Simulation summary

tungsten nitride (W2N) [P63/mmc] by r²SCAN → near-Fermi-level density of states (DOS, window half-width ≈ 0.4 eV) 0.504 states/eV per atom
NbW3S3Se5 [Pm] by GFN1-xTB (tight binding) → near-Fermi-level density of states (DOS, window half-width ≈ 0.4 eV) 0.371 states/eV per atom
ZnWF6 [R-3], Fe substituting for W, 1 in 4 by HSE → near-Fermi-level density of states (DOS, window half-width ≈ 0.4 eV) 0.135 states/eV per atom, degree of spin polarisation around EF 100 %, net spin magnetic moment per cell 10 Bohr magnetons, largest local spin magnetic moment μ_spin 4.306 Bohr magnetons
ScPt7 [Fm-3m], Au substituting for Pt (next to 10 Pt and 2 Sc), 1 in 28 by HISS → near-Fermi-level density of states (DOS, window half-width ≈ 0.4 eV) 0.654 states/eV per atom
lanthanum titanium manganese boride (LaTiMnB2) [F222] by r²SCAN → near-Fermi-level density of states (DOS, window half-width ≈ 0.4 eV) 0.627 states/eV per atom, degree of spin polarisation around EF -6.20 %, largest local spin magnetic moment μ_spin 2.726 Bohr magnetons
intermetallic TiVFeCo [F-43m], Nb replacing Ti, 1 in 8 by GGA-PBEsol → near-Fermi-level density of states (DOS, window half-width ≈ 0.4 eV) 1.103 states/eV per atom, degree of spin polarisation around EF 37.47 %, net spin magnetic moment per cell 14.75 Bohr magnetons, largest local spin magnetic moment μ_spin 1.075 Bohr magnetons
intermetallic Ti2TaNi2Al5 [P4/mbm] by r2SCAN+rVV10 → near-Fermi-level density of states (DOS, window half-width ≈ 0.4 eV) 0.587 states/eV per atom
intermetallic La2Sn5 [P2/m], neutral La-site vacancy (10-fold site), 28-atom cell by GGA-PBEsol → near-Fermi-level density of states (DOS, window half-width ≈ 0.4 eV) 0.569 states/eV per atom
Ta3TiC3Si [Cm], neutral H interstitial, 24-atom cell by MN15-L → near-Fermi-level density of states (DOS, window half-width ≈ 0.4 eV) 0.294 states/eV per atom
La7RuPt4 [Cm], neutral Pt-on-La antisite (site 6 of 7), 36-atom cell by r2SCAN+D3(BJ) → near-Fermi-level density of states (DOS, window half-width ≈ 0.4 eV) 0.664 states/eV per atom
nickel germanide (Ni2Ge) [P-62m], Zn replacing Ge (site 1 of 2), 1 in 9 by GGA-PBEsol → near-Fermi-level density of states (DOS, window half-width ≈ 0.4 eV) 0.678 states/eV per atom
Sc4Pd2CuGa [R-3m], Al substituting for Ga, 1 in 4 by HISS → near-Fermi-level density of states (DOS, window half-width ≈ 0.4 eV) 0.453 states/eV per atom
rubidium molybdenum arsenide (Rb2Mo3As3) [P-6m2], neutral Mo-on-As antisite (site 1 of 2), 32-atom cell by r²SCAN → near-Fermi-level density of states (DOS, window half-width ≈ 0.4 eV) 0.418 states/eV per atom
intermetallic Ti3Nb3Al10 [Cmmm] by r²SCAN → near-Fermi-level density of states (DOS, window half-width ≈ 0.4 eV) 0.483 states/eV per atom
intermetallic Ca3Pt2Ga4 [C2/m], Au replacing Pt, 1 in 6 by r²SCAN → near-Fermi-level density of states (DOS, window half-width ≈ 0.4 eV) 0.461 states/eV per atom
Y6As2PTe3 [P-1], neutral Y-site vacancy (next to 2 As, 1 P and 3 Te), 36-atom cell by GGA-PBEsol → near-Fermi-level density of states (DOS, window half-width ≈ 0.4 eV) 0.307 states/eV per atom